Relaxed structures from a DFT study of C at the Σ3 (112)[1-10] symmetric tilt grain boundary in fcc Ir

They can include metastable forms and reference structures, such as a clean host or a free molecule. Learned potentials proposed many of the starting structures, and made any amorphous part.

A bicrystal and its third vector (CIr128), relaxed in r2SCAN:
129
Lattice="5.4376 6.6597 0.0058 -5.4376 6.6597 0.0058 0 0.0222 25.6105" pbc="T T T"
Ir -0.682 1.607 0.535
Ir -3.401 8.267 0.547
Ir -0.681 8.27 0.54
Ir 2.038 8.267 0.541
Ir -4.759 6.1 1.37
Ir -2.041 6.101 1.369
Ir 0.678 6.101 1.375
Ir 3.396 6.1 1.37
Ir -0.682 3.865 2.003
Ir 2.037 3.866 2.011
Ir -0.682 10.525 2.01
Ir 2.038 10.525 2.011
Ir 0.678 1.667 2.842
Ir -2.041 8.327 2.84
Ir 0.678 8.327 2.84
Ir 3.397 8.327 2.842
Ir -3.399 6.1 3.695
Ir -0.682 6.097 3.695
Ir 2.036 6.1 3.701
Ir 4.756 6.099 3.695
Ir -2.04 3.882 4.388
Ir 0.677 3.882 4.394
Ir -2.042 10.541 4.395
Ir 0.679 10.541 4.395
Ir -0.682 1.671 5.212
Ir -3.4 8.33 5.223
Ir -0.682 8.329 5.211
Ir 2.037 8.33 5.217
Ir -4.76 6.113 6.03
Ir -2.04 6.114 6.033
Ir 0.677 6.114 6.038
Ir 3.397 6.113 6.03
Ir -0.681 3.883 6.747
Ir 2.038 3.884 6.748
Ir 2.036 10.544 6.748
Ir -0.681 10.541 6.752
Ir 0.681 1.667 7.567
Ir -2.039 8.324 7.568
Ir 0.676 8.324 7.568
Ir 3.394 8.327 7.567
Ir -3.399 6.113 8.381
Ir -0.681 6.115 8.387
Ir 2.036 6.113 8.387
Ir 4.756 6.105 8.378
Ir -2.038 3.893 9.092
Ir 0.675 3.893 9.098
Ir -2.043 10.55 9.088
Ir 0.68 10.55 9.088
Ir -0.681 1.648 9.889
Ir -3.4 8.331 9.945
Ir -0.681 8.335 9.945
Ir 2.038 8.331 9.94
Ir -4.764 6.12 10.766
Ir -2.046 6.134 10.768
Ir 0.683 6.134 10.774
Ir 3.401 6.12 10.766
Ir 2.054 3.91 11.418
Ir -0.681 3.954 11.442
Ir -0.681 10.56 11.429
Ir 2.02 10.57 11.418
Ir 0.721 1.673 12.245
Ir 3.353 8.332 12.245
Ir -2.039 8.387 12.256
Ir 0.676 8.387 12.256
C -0.682 2.892 13.175
Ir 3.4 5.078 13.349
Ir -2.08 5.165 13.339
Ir 0.717 5.165 13.345
Ir 0.674 11.737 13.355
Ir 4.756 7.188 14.224
Ir -3.383 7.253 14.22
Ir -0.681 7.299 14.205
Ir 2.02 7.253 14.215
Ir -2.044 2.86 14.744
Ir 0.681 2.86 14.75
Ir -2.057 9.497 14.831
Ir 0.694 9.497 14.831
Ir -3.402 5.037 15.667
Ir 2.039 5.037 15.673
Ir -0.681 5.075 15.663
Ir -0.681 11.673 15.671
Ir -4.758 7.267 16.533
Ir -2.041 7.271 16.533
Ir 0.678 7.271 16.533
Ir 3.395 7.267 16.527
Ir -0.682 2.832 17.222
Ir 2.03 2.828 17.225
Ir -0.682 9.483 17.224
Ir 2.044 9.487 17.225
Ir -2.041 5.041 18.032
Ir 0.678 5.041 18.038
Ir 3.397 5.036 18.034
Ir 0.677 11.696 18.04
Ir -3.401 7.255 18.872
Ir -0.682 7.253 18.873
Ir 2.038 7.255 18.866
Ir 4.756 7.254 18.864
Ir -2.04 2.829 19.561
Ir 0.677 2.829 19.566
Ir -2.038 9.487 19.577
Ir 0.675 9.487 19.577
Ir -3.4 5.043 20.388
Ir -0.682 5.043 20.389
Ir 2.037 5.043 20.394
Ir -0.682 11.705 20.396
Ir -4.76 7.254 21.225
Ir -2.041 7.252 21.224
Ir 0.678 7.252 21.224
Ir 3.397 7.254 21.219
Ir -0.682 2.813 21.905
Ir 2.034 2.812 21.907
Ir -0.682 9.472 21.905
Ir 2.04 9.472 21.907
Ir -2.04 5.038 22.765
Ir 0.677 5.038 22.771
Ir 3.396 5.04 22.765
Ir 0.678 11.699 22.771
Ir -3.4 7.236 23.611
Ir -0.681 7.237 23.607
Ir 2.037 7.236 23.605
Ir 4.756 7.236 23.605
Ir -2.042 2.812 24.228
Ir 0.679 2.812 24.233
Ir -2.04 9.474 24.232
Ir 0.677 9.474 24.232
Ir -3.401 4.98 25.066
Ir -0.682 4.98 25.066
Ir 2.038 4.98 25.072
Ir -0.682 11.641 25.071
